Simulation summary

CsMgAs [P63/mmc] / r2SCAN+rVV10 / calculated band gap: 1.08 eV
tetragonal Cu3VO4 (copper(I) vanadate) [I-42m] / r2SCAN meta-GGA / formation energy: -1.34 eV/atom